DFT results

r²SCAN+rVV10 run on Ag3NbTe4 in #215 finished: phonon free energy at 50 K = 20 meV per atom, phonon free energy at 100 K = 13 meV per atom, phonon free energy at 200 K = -16 meV per atom, phonon free energy at 298 K = -57 meV per atom, phonon free energy at 600 K = -225 meV per atom, phonon free energy at 1000 K = -507 meV per atom
HSE06+SOC run on MgAuO2 in #65, holes finished: max. power factor/τ (T = 300 K) = 3.4 ×10¹⁰ W/(m K² s), max. power factor/τ (T = 600 K) = 9.5 ×10¹⁰ W/(m K² s), max. power factor/τ (T = 900 K) = 18 ×10¹⁰ W/(m K² s)
DFT-r2SCAN run on Sc2AsSe in #194 finished: phonon energy at which the cumulative resistivity at 77 K reaches 50% of its total = 19 meV
r²SCAN+U run on Fe3Ge2O8 in #14, absolute temperature 600 K finished: cutoff frequency for 50% of the phonon heat transport in 100 nm grains = 69 cm⁻¹, cutoff frequency for 90% of the phonon heat transport in 100 nm grains = 162 cm⁻¹
r²SCAN+SOC run on orthorhombic SmF3, electrons finished: max. power factor/τ (T = 300 K) = 17 ×10¹⁰ W/(m K² s), max. power factor/τ (T = 600 K) = 28 ×10¹⁰ W/(m K² s), max. power factor/τ (T = 900 K) = 31 ×10¹⁰ W/(m K² s)
HSE06+SOC run on ZnC2S2O6F6 in R-3, electrons finished: max. power factor/τ (T = 300 K) = 5.2 ×10¹⁰ W/(m K² s), max. power factor/τ (T = 600 K) = 8.6 ×10¹⁰ W/(m K² s), max. power factor/τ (T = 900 K) = 8.9 ×10¹⁰ W/(m K² s)
DFT-r2SCAN run on Ba2CaO3 in P-3m1 finished: phonon free energy at 50 K = 35 meV per atom, phonon free energy at 100 K = 32 meV per atom, phonon free energy at 200 K = 14 meV per atom, phonon free energy at 298 K = -14 meV per atom, phonon free energy at 600 K = -142 meV per atom, phonon free energy at 1000 K = -371 meV per atom
r²SCAN+SOC run on LiBF4 in P3121, holes (remark: The holes are so heavy that they may hop rather than move in bands, which the calculation assumes) finished: Seebeck coefficient at 600 K and a carrier concentration of 1e+18 cm⁻³ = 947 μV/K, Seebeck coefficient at 600 K and a carrier concentration of 1e+19 cm⁻³ = 749 μV/K, Seebeck coefficient at 600 K and a carrier concentration of 1e+20 cm⁻³ = 550 μV/K, Seebeck coefficient at 600 K and a carrier concentration of 1e+21 cm⁻³ = 352 μV/K